DFT results

Q: What does HSE06 on r²SCAN geometries give for an In atom (bonded to 6 O; 2.11 Å from the defect) at an O vacancy (charge +2; the missing O was bonded to 2 In and 1 Ga; nearest metals Ga at 1.7 Å, In at 2.1 Å, In at 2.3 Å, In at 3.2 Å and Ga at 3.3 Å) in amorphous In-Ga-Zn-O (In:Ga:Zn = 3:1:1) (remark: such values missed their lab check, which had only other elements; a learned potential made the glass)?
A: The ¹¹⁵In nuclear quadrupole coupling constant (C_Q) is -199 MHz.

Task: estimate the r2SCAN result for an In atom (bonded to 5 O; 2.83 Å from the defect) at interstitial H (charge -1; as a hydroxyl; nearest metals In at 2.5 Å, In at 2.6 Å, In at 2.8 Å, In at 2.9 Å and In at 3.0 Å) in glassy In2O3 (remark: such values missed their lab check, which had only other elements; a learned potential made the glass; it may ionize in a larger cell; metals trap two of the electrons, and in HSE06 such forms are almost never as stable as charge +1; includes a lasting rearrangement of the glass).
Answer: ¹¹⁵In nuclear quadrupole coupling constant (C_Q) -270 MHz and η (EFG) 0.28